First-principles data

beta′-AgZn [Pm3̄m, cubic] by LDA (remark: doubtful) -> density of states within about 0.4 eV of the Fermi level 0.230 states/eV per atom
wurtzite AlAs, Si_Al, 1 in 24 by PBE (remark: doubtful: it includes the strain energy of another functional's geometry) -> substitution energy 1.97 eV